magnesium zinc indium oxide (MgZnIn4O8) (F-43m) by DFT (r2SCAN) => enthalpy of formation -2.0 eV/atom
Sb4Se3Te2S (Cm) by PBEsol+D3 => enthalpy of formation -0.2 eV/atom
Sc4O3Se2S (C2) by DFT (LDA) (remark: doubtful: it includes the strain energy of another functional's geometry) => enthalpy of formation -2.6 eV/atom
YAuH2O4 (Pm) by AM05 (remark: doubtful: it includes the strain energy of another functional's geometry) => enthalpy of formation -1.3 eV/atom
scandium zirconium titanium oxide (Sc4ZrTi2O12) (R-3) by DFT (LDA) (remark: doubtful: it includes the strain energy of another functional's geometry) => enthalpy of formation -3.7 eV/atom
tantalum niobium tungsten carbide (TaNb2W3C5) (Cm) by optB88-vdW => enthalpy of formation -0.3 eV/atom
SrLaPd4As4 (C2/m) by DFT-PBE (remark: doubtful: it includes the strain energy of another functional's geometry) => enthalpy of formation -0.8 eV/atom
rutile vanadium(IV) oxide (P42/mnm) by DFT (LDA) (remark: doubtful: it includes the strain energy of another functional's geometry) => enthalpy of formation -2.8 eV/atom; vs observed: formation enthalpy = -713 kJ/mol (tetragonal)